DFT results

compound  space group  case  theory  remark  result
the gas-phase dissociative ionization e⁻ + WO2F → WOF⁺ + O + 2 e⁻  -  -  CCSD(T)//ωB97X-D3(BJ)  not checked against measurements; some of this molecule's thresholds have a large triples correction  reaction threshold energy from thermochemistry at 0 K 15.94 eV
gas-phase dissociative ionization e⁻ + SiBr(NMe2)2 → SiBr(NMe2) + NMe2⁺ + 2 e⁻  -  -  B2GP-PLYP-D3(BJ)//ωB97X-D3(BJ)  not checked against measurements; a ground state's spin is unsure; the ion is taken intact, though it has a lower isomer  reaction threshold energy from thermochemistry at 0 K 10.80 eV
amorphous multicomponent oxide with In, Ga and Zn cations in a mole ratio of 4:2:3  -  Ga atom (bonded to 4 O; 2.54 Å from the defect) at interstitial H (charge -1; as H on metal; nearest metals In at 1.8 Å, In at 2.1 Å, Zn at 2.5 Å, Ga at 2.5 Å and Zn at 3.2 Å)  r²SCAN  such values missed their lab check; a learned potential made the glass; usually not the lowest form at this charge  nuclear quadrupole coupling constant C_Q of ⁷¹Ga 24.0 MHz; EFG asymmetry parameter η 0.44
oxidation by aqueous H₂O₂ of the Si–H bond in SiGe modeled as a Si(GeH₃)(SiH₃)₂–H cluster  -  oxidation in a single elementary step, 1 molar etchant, 3 more waters included explicitly  LC-ωPBE-D3(BJ)/SMD//B3LYP-D4  this method missed its lab check; B3LYP-D4 and ωB97M-V disagree, so the saddle may be misplaced  free energy of activation ΔG_act (25 °C, max. rise from reactants or any prior minimum) 204.3 kJ mol⁻¹; base-10 logarithm of the per-bond Eyring rate in s⁻¹ at 25 °C and an etchant concentration of 1 mol L⁻¹ -23.0
gas-phase reaction Si(CH3)3(NHSi(CH3)3) + cyclo[NHSiH2NHSiH2] → Si(CH3)3(NHSiH2NHSiH2NHSi(CH3)3)  -  second reactant: a molecular model of a silazane ring of two Si; surface modeled: silicon nitride  ωB97X-D3(BJ)  a structure keeps a stray imaginary mode  entropy change of the reaction at 298 K and 1 bar -162.8 J/(mol K); zero-point vibrational energy contribution to the heat of reaction 6.5 kJ mol⁻¹
Al-substituted rutile TiO₂ with interstitial hydrogen (8-f.u. supercell, 1 Al_Ti, 1 H_i)  -  lowest-energy configuration found, zero stress, space group P1  GGA-PBEsol  not checked against measurements  minimum Γ-point optical phonon wavenumber (25-atom cell, without LO/TO splitting) 68 cm^-1; maximum zone-center optical frequency ω_max for the 25-atom cell excluding LO-TO splitting 3246 cm^-1
amorphous InGaZnO4 (cooled at 3 K/ps)  -  O atom (bonded to 1 In, 1 Ga and 2 Zn at 1.82 to 2.32 Å), defect-free, quenched sample 5  r²SCAN with semicore states  such values missed their lab check; a learned potential made the glass  ¹⁷O QCC (C_Q) 4.02 MHz
cyclo[CH2CH2CH2CH2CHCH] adsorbed on Co(0001)  -  -  optB88-vdW//rev-vdW-DF2  the same calculation in rev-vdW-DF2 missed its lab check on binding energies  harmonic-oscillator adsorption free energy at 10 Pa, 200 °C 0.27 eV; harmonic-oscillator adsorption free energy at 10 Pa, 300 °C 0.54 eV; harmonic-oscillator adsorption free energy at 10 Pa, 400 °C 0.81 eV
a single Mn adatom on monolayer WSe2  -  -  HSE06//r²SCAN+rVV10  the same calculation in r2SCAN+rVV10 missed its lab check on barriers  lowest hopping diffusion barrier 0.008 eV
gaseous ReF4  -  -  PBE0-D3(BJ)  -  r(Re-F) between the central atom and the ligand 1.850 Å; partial charge on the central Re from IAO population analysis 1.91 e; net atomic charge of the central rhenium atom by Bader partitioning 2.46 e
solid Al(NMe3)2Cl3  -  molecular solid crystallizing in Pnma with 4 formula units in the primitive cell  PBE0-D4//rev-vdW-DF2  the same calculation in rev-vdW-DF2 missed its lab check on differences between like compounds  electronic sublimation energy (no vibrational corrections) 86.5 kJ mol⁻¹; ΔH_sub(298 K) estimated as ΔE_static − 2RT 81.5 kJ mol⁻¹; change in D4 dispersion energy on sublimation (static, gas minus crystal) 88.7 kJ mol⁻¹
copper  Fm-3m, #225  pair of substitutional silver (replacing copper) and interstitial nitrogen atoms, separated by 2.20 Å, 4 host atoms adjacent to both, 5 Cu around N, 108-site supercell  r²SCAN  not checked against measurements  E_b (positive if bound) -0.428 eV
H:Ge(100)-(2×1) with one Ge–H bond per dimer atom  -  ordered monolayer of the alkene C6H12 (Ge-H* + R-CH=CH2 → Ge-CH2CH2R*, R = butyl), 3.13 molecules/nm², 1 per cell  rev-vdW-DF2  not checked against measurements  reaction energy per molecule relative to the uncoated surface and gas-phase molecules (negative = favorable) -1.62 eV; ΔE_rxn per unit area (vs uncoated surface + gas, negative if exothermic) -5.0 eV/nm²
hydroxylated α-Al2O3(0001), with 15.3 bridging OH per nm²  -  C atom (in C10H14IrO4; bonded to 3 H and C; one of 4 alike) of the adsorbed product of the step O-H* + Ir(acac)3 → O-Ir(acac)2* + Hacac, coverage 0.73 per nm²  HSE06 ΔSCF on r²SCAN+rVV10 geometries  its lab check passed, but had no case like this; the product may have lower forms  C 1s core ionization energy (relative to the vacuum level of the surface with no adsorbate, calibrated using one experimental peak) 289.40 eV
surface reaction RuF₅(ads) + AlH₃(ads) → AlH₃F(ads) + RuF₄(ads) on Ru(0001)  -  -  optB88-vdW//rev-vdW-DF2  this method puts whole depositions too far uphill  reaction energy relative to isolated adsorbed species, without coadsorbate interactions -2.26 eV
reaction RuCl₄* + AlH₂* → AlH₂Cl* + RuCl₃* on the Al-terminated RuAl(100) surface  -  -  harmonic transition-state theory on optB88-vdW//rev-vdW-DF2  the same calculation in rev-vdW-DF2 missed its lab check on barriers  base-10 logarithm of the per-site forward rate constant in s⁻¹ at 200 °C and unit coverages 5.5; base-10 logarithm of the per-site forward rate constant in s⁻¹ at 300 °C and unit coverages 6.8; base-10 logarithm of the per-site forward rate constant in s⁻¹ at 400 °C and unit coverages 7.7
an isolated pair of neutral Mo atoms  -  lowest electronic state found, spin-unrestricted  scalar-relativistic MP2  unlike r2SCAN's  net number of unpaired spins at a separation of 0.45 Å 0.00; net number of unpaired spins at a separation of 0.5 Å 0.00; net number of unpaired spins at a separation of 0.6 Å 0.00; net number of unpaired spins at a separation of 0.7 Å 0.00; net number of unpaired spins at a separation of 2 Å 2
F⁻-mediated splitting of Si(NH₂)₃-CH₂SiH₃ (SiCN model cluster) at its Si–C bond under aqueous conditions  -  1 M etchant, 3 more waters treated explicitly, associative channel  B3LYP-D4/C-PCM  this method missed its lab check  free energy rise between the two structures that determine the ωB97M-V barrier (25 °C) 170.6 kJ mol⁻¹
NiCp(NO) adsorbed on Ni-terminated δ-Ni2Si(100) (axes b < a < c)  -  -  optB88-vdW//rev-vdW-DF2  the same calculation in rev-vdW-DF2 missed its lab check  binding energy to the surface (negative if bound) -2.87 eV; formation energy relative to Ni(s), CH₄(g), NH₃(g), H₂O(g) and H₂(g) 6.26 eV
N on O's site in amorphous In-Ga-Zn oxide (In:Ga:Zn = 5:1:3)  -  at an O site originally bonded to Ga at 1.85 Å, Zn at 1.94 Å, Zn at 1.95 Å  DD-PBE0  a learned potential made the glass; not checked against measurements, and a related check on crystals missed; one site in one model  reaction energy for filling the oxygen vacancy with ½N₂ (charge state 0 → -1, Fermi level at the CBM, negative if favorable) -0.69 eV; reaction energy for filling the oxygen vacancy with ½N₂ (charge state +2 → -1, Fermi level at the CBM, negative if favorable) -1.08 eV
the reaction Ti(CH3CH(CH3)O)4* + H* → Ti(CH3CH(CH3)O)3* + CH3CH(CH3)OH* on Al-terminated Al3Ti(110)  -  -  optB88-vdW//rev-vdW-DF2  this method puts whole depositions too far uphill  reaction energy relative to isolated adsorbed species, without coadsorbate interactions 1.18 eV
nitrogen vacancy in a TaN(001)/m-HfO₂(001)/TaN(001) electrode stack  -  4.2 Å deep in the electrode from interface 1, site with 6 Ta nearest neighbours, areal density 7.5×10¹³ cm⁻²  LAK  one site in one model; only its sign was checked against measurements  change in electron barrier height, ΔΦ_B,n (positive = higher EWF) -0.02 eV
gaseous Ru(CO)(PMe3)  -  name: carbonyl(trimethylphosphine)ruthenium  ωB97M-V//ωB97X-D3(BJ)  a ground state's spin is unsure  relative electronic energy of the triplet (singlet = 0) 0.04 eV
rhombohedral lithium niobate  R3c, #161  interstitial Ru atom (Ruᵢ)  DD-RSH-CAM  a lower state may be missing; less sure for a partly filled d or f shell; the guest may have taken a host atom's site; this method missed its lab check  trap level E_t − E_v (1+/2+) 5.00 eV; trap depth E_c − E_t (1+/2+) 1.30 eV; trap level E_t − E_v (0/1+) 5.68 eV; trap depth E_c − E_t (0/1+) 0.61 eV